Q: What does RPA@r²SCAN give for tetragonal TaNb$_{7}$ (space group I4/mmm, no. 139) (remark: doubtful: it includes the strain energy of another functional's geometry)?
A: The formation enthalpy is 0.00 eV/atom.